First-principles data

| compound | space group | system | theory | remark | gallium-69 contact hyperfine constant [MHz] | ⁶⁹Ga anisotropic hyperfine parameter b (A∥ = a + 2b) [MHz] |
|---|---|---|---|---|---|---|
| wurtzite GaN | P63mc | B on Ga's site next to Mn on Ga's site, charge +1, spin 3/2, about C1 symmetry, nucleus: Ga with 4 N at 1.93 to 2.00 Å, 3.25 Å from the atom with the most spin | DD-PBE0 on HSE06 geometries | the isotropic part lacks core polarization | 25.6 | 1.59 |